Computed values

A C atom (in C4H13MoN2; bonded to 3 H and N; 2.5 Å above the adsorbate-free surface's top heavy atom; one of 2 alike) of the adsorbed product of the step O-Mo(NMe2)3* → O-MoH(NMe2)2* + MeN=CH2 (earlier: Mo(NMe2)4 binds at O-H and loses NMe2 as HNMe2) on α-cristobalite SiO2(101) with 4.9 single silanols per nm² (coverage 0.61 per nm²) was studied in HSE06 ΔSCF on r2SCAN+rVV10 geometries (remark: not checked against measurements; not fully relaxed in its magnetic state; the product may have lower forms), where its core-level C 1s binding-energy shift (relative to C bonded to 3 H and N in gaseous Mo(NMe2)4) equals 0.91 eV. Y-for-Hf substitution at the (110)-plane 180° ferroelectric domain wall in o-phase (Pca2_1) Hf0.5Zr0.5O2 (with the tetragonal pattern reversed and the polar layers in register, cations ordered in planes that alternate along c, charge -1, defect at (0.5, 0.5, 0) of the non-polar parent's cell, one defect per 74 Å² of wall, wall moving with oxygen crossing the cation plane) was studied in r2SCAN on r2SCAN+rVV10 geometries (remark: not checked against measurements; depends on the cell's width), where its barrier for the same area of wall without the defect equals 0.262 eV. the Y–Ta pair (neutral atoms, isolated) (zero of energy at infinitely separated atoms, lowest electronic state obtained) was studied in scalar-relativistic r2SCAN (remark: not checked against measurements), where its interaction energy (0.8 Å apart) equals 583.0 eV, its interaction energy (0.9 Å apart) equals 357.3 eV and its interaction energy (1 Å apart) equals 221.0 eV. Within r2SCAN ΔSCF on r2SCAN+rVV10 geometries, a C atom (bonded to 3 H and C; one of 2 alike) of intact adsorbed iPrOH on monoclinic HfO2(-111) fluorinated to 18.3 F atoms/nm² (adsorption density 0.76 nm⁻²) (remark: not checked against measurements; the surface is metastable, as it has a lower form; a bond of the surface opens) is found to have a core-level C 1s binding-energy shift (relative to C bonded to 3 H and C in gaseous iPrOH) of 0.31 eV, an initial-state part of the C 1s shift (relative to C bonded to 3 H and C in gaseous iPrOH) of 1.24 eV and a final-state (screening) part of the C 1s shift (relative to C bonded to 3 H and C in gaseous iPrOH) of -0.93 eV.